DFT results

| crystal | symmetry | functional | wavelength of the dip in reflectivity [nm] | dip reflectance [%] |
|---|---|---|---|---|
| tetragonal Pd₂AgCd₃ | P4/mmm | r2SCAN | 420 | 42 |
| TiNbCo2 | P4/mmm | r2SCAN | 530 | 49 |
| Y4NiRh3 | Pmmm | r2SCAN | 490 | 36 |
| tetragonal MgZr₂ | I4/mmm | r2SCAN | 520 | 56 |
| rhombohedral Sc₄NiPt₂ | R3̄m | r2SCAN | 460 | 33 |
| SrGa2Al6 | P4/mmm | r2SCAN | 710 | 71 |
| cubic NaCu₃V₄O₁₂ | Im3̄ | r2SCAN | 510 | 26 |
| tetragonal TiPdAg | I4mm | r2SCAN | 500 | 43 |
| Mg4PdPt2Au | R-3m | r2SCAN | 570 | 64 |
| tetragonal CsCu₂Se₂ | I4/mmm | r2SCAN | 490 | 9 |
| LaCuP2 | P4/nmm | r2SCAN | 520 | 37 |
| cubic Mg₂RhAg | Fm3̄m | r2SCAN | 460 | 44 |
| orthorhombic Sr₃Ni₄As₄ | Immm | r2SCAN | 600 | 40 |
| orthorhombic Er₃Cu₄Si₄ | Immm | r2SCAN | 530 | 45 |
| orthorhombic Sr₂PtAgSn₂ | Pmc2₁ | r2SCAN | 610 | 36 |
| orthorhombic HfTa₅ | Cmmm | r2SCAN | 500 | 36 |
| Ca3Zn2In9 | Immm | r2SCAN | 610 | 66 |
| filled skutterudite NdOs₄P₁₂ | - | r2SCAN | 520 | 40 |
| orthorhombic Ca₂NiCuSn₄ | Amm2 | r2SCAN | 520 | 46 |
| tetragonal ordered Mg₃In₀.₈Al₀.₂ | P4/mmm | r2SCAN | 550 | 81 |
| monoclinic TiPd₄Al | C2/m | r2SCAN | 550 | 51 |
| Cu3Te2Se | Imm2 | r2SCAN | 480 | 12 |
| AgPtO3 | R-3 | r2SCAN | 640 | 14 |
| Ca2ScPt4Ge3 | P-4m2 | r2SCAN | 630 | 39 |
| cubic YScIr₂ | Fm3̄m | r2SCAN | 420 | 27 |
| monoclinic CaCu₃Si₂ | C2/m | r2SCAN | 400 | 39 |
| hexagonal BaAg₂ | P6/mmm | r2SCAN | 400 | 44 |
| Pt2ZrGa | P63/mmc | r2SCAN | 600 | 36 |
| tetragonal SrZn₁₂ | I4/mmm | r2SCAN | 720 | 71 |
| trigonal MgScSe₂ | P3̄m1 | r2SCAN | 590 | 5 |
| Y6Ru5Pt | Immm | r2SCAN | 410 | 36 |
| tetragonal ScPd₆Sn | P4/mmm | r2SCAN | 580 | 56 |